DFT results

| compound | space group | case | theory | remark | result |
|---|---|---|---|---|---|
| chalcopyrite cadmium germanium arsenide | - | - | hybrid DFT (HSE06) | - | median ħω of optical transitions 3.668 eV |
| sodium manganese trichloride | R-3, rhombohedral | - | vdW-DF | - | max. atomic spin moment ms 4.495 Bohr magnetons |
| Ca3TaO6 | R-3, rhombohedral | neutral missing O atom (v_O) (site 2 of 2), 40-atom supercell, elemental reference states | BEEF-vdW | doubtful: it includes the strain energy of another functional's geometry | formation energy E_f -0.49 eV |
| Al6PAs5 | C2 | neutral Al vacancy (site 1 of 3), 48-atom cell, from the pure elements | DFT (LDA) | doubtful: it includes the strain energy of another functional's geometry | formation energy E_f 4.81 eV |
| ordered Hf0.6Zr0.4S0.8Se1.2 | Cm, monoclinic | - | HSE06+D3 | - | calculated bandgap 1.28 eV |
| ordered Ga0.5Al0.5Sb(110) | I-42d, tetragonal | film 4.3 angstroms in thickness | HISS+SOC | - | E_vac − E_CBM 3.62 eV |
| B3N2As | P3m1, trigonal | neutral N self-interstitial (N_i), 48-atom supercell, elemental reference states | DFT-PBEsol | - | formation energy E_f 1.56 eV |
| LaYCu2Hf4N8 | Amm2, orthorhombic | - | PET-OMAD-S (machine-learned potential) | - | aggregate shear-wave velocity VS 3.322 km/s; Debye temperature ΘD from the average sound velocity 479.2 K |
| ordered Hf0.5Ti0.5Ni(11-20) | R-3m, rhombohedral | film 8.3 angstroms in thickness | DFT (r2SCAN) | - | vacuum work function 3.92 eV |
| NH4At(110) | P-43m, cubic | film 15.4 angstroms in thickness | SG4 | - | VBM depth below vacuum 4.78 eV |
| triiron silicide | Fm-3m, cubic | Pt on the Si site (Pt_Si), 1 in every 8 substituted | DFT (r2SCAN) | - | electronic DOS in a window of about ±0.4 eV centered on the Fermi energy 0.735 states/eV per atom; spin polarisation near the Fermi level -45.86 %; total magnetization of the cell 55.97 Bohr magnetons; max. atomic spin moment ms 2.699 Bohr magnetons |
| Na2ZnSiSe4 | I-4 | (100) surface, 6.7 Å film | hybrid DFT (HSE06) | - | E_vac − E_CBM 3.05 eV |
| rock-salt SnTe | Fm-3m | Mn substituting for Sn, 1 in 16 | PBEsol+U+SOC | - | total magnetization of the cell 5 Bohr magnetons; max. atomic spin moment ms 4.563 Bohr magnetons; maximum absolute site-resolved orbital moment m_orb 0.013 Bohr magnetons |
| CsAlSe2 | C2/c, monoclinic | - | DFT-PBEsol | - | ΔEf -1.17 eV/atom |
| KPbP | P6_3mc, hexagonal | - | DFT (r2SCAN) | - | mean atomic volume 31.4 Å^3/atom |
| WPt12Cu3 | P4/mmm, tetragonal | - | TM | doubtful: it includes the strain energy of another functional's geometry | ΔEf -0.15 eV/atom |
| lanthanum diphosphide | Cc, monoclinic | Sr on the La site (Sr_La) (site 3 of 4), 1 in every 8 substituted | DFT-PBEsol | - | substitution energy E_sub 1.65 eV |
| BaSn2O3 | Imma | (100) surface, 9.2 Å film | DFT (r2SCAN) | - | E_vac − E_CBM 3.22 eV |
| NbPdSi(010) | Pnma, orthorhombic | film 7.5 angstroms in thickness | rMS-RPBEl | - | vacuum work function 4.19 eV |
| ordered Cd0.25Zn0.75S0.625Se0.375 | P3m1, trigonal | neutral missing S atom (v_S) (site 5 of 5), 48 atoms per supercell | hybrid DFT (HSE06) | - | average outward displacement of the defect's nearest neighbors 0.004 Å; maximum host-atom displacement 0.779 Å |
| Ag3MnF7(010) | Cm, monoclinic | film 3.5 angstroms in thickness | DFT-PBEsol | - | VBM depth below vacuum 6.42 eV |
| MgCu2SiSSe3 | Cm, monoclinic | Cl on the S site (Cl_S), 1 in every 4 substituted | DFT-PBEsol | - | substitution energy E_sub 1.16 eV |
| Y2FeIr4P3 | P-4m2, tetragonal | Ni on the Fe site (Ni_Fe), 1 in every 4 substituted | SevenNet-l3i5 (machine-learned potential) | - | substitution energy E_sub -0.29 eV |
| MgCo6SbAs3 | P-6m2, hexagonal | neutral Mg on the Co site (Mg_Co) (4-fold site), 33 atoms per supercell | hybrid DFT (HSE06) | - | electronic DOS in a window of about ±0.4 eV centered on the Fermi energy 0.204 states/eV per atom; spin polarisation near the Fermi level 36.16 %; total magnetization of the cell 19.03 Bohr magnetons; max. atomic spin moment ms 1.804 Bohr magnetons |
| wurtzite boron phosphide(10-10) | - | film 8.3 angstroms in thickness | r2SCAN+D4 | - | E_vac − E_CBM 4.39 eV |
| RbScHgBr6 | P312, trigonal | neutral missing Br atom (v_Br), 27 atoms per supercell | HSE12s | - | calculated maximum bandgap in the neighbourhood of the Fermi energy 1.831 eV; calculated E_gap (HOMO-LUMO) 0.835 eV; total magnetization of the cell 1 Bohr magnetons; max. atomic spin moment ms 0.416 Bohr magnetons |
| Sc2TiRu3Si3 | Cm, monoclinic | Ni on the Si site (Ni_Si) (next to 3 Ru, 4 Sc and 2 Ti), 1 in every 9 substituted | hybrid DFT (HSE06) | doubtful: the average over energy may be far from the value at the Fermi level itself, and can even change the other way | electronic DOS in a window of about ±0.4 eV centered on the Fermi energy 0.137 states/eV per atom |
| PdPt3Cu4 | Im-3m | - | PET-OMAD-S (machine-learned potential) | - | ΔEf -0.10 eV/atom |
| CoPt2Ni(110) | Pmm2, orthorhombic | film 4.3 angstroms in thickness | PET-OMat-S (machine-learned potential) | - | γ_surf 1.66 J/m^2 |
| HfIr4Al3 | P4/mmm, tetragonal | neutral missing Hf atom (v_Hf), 32-atom supercell, elemental reference states | DFT (r2SCAN) | - | formation energy E_f 3.71 eV |
| La2ScAlO6 | P2_1/c, monoclinic | Sr on the Sc site (Sr_Sc), 1 in every 4 substituted | hybrid DFT (HSE06) | - | calculated maximum bandgap in the neighbourhood of the Fermi energy 5.692 eV; calculated E_gap (HOMO-LUMO) 0.000 eV; total magnetization of the cell 1 Bohr magnetons; max. atomic spin moment ms 0.147 Bohr magnetons |
| Zr2N2Te(11-20) | P6_3/mmc, hexagonal | film 3.7 angstroms in thickness | HISS | doubtful: it includes the strain energy of another functional's geometry | γ_surf 1.04 J/m^2 |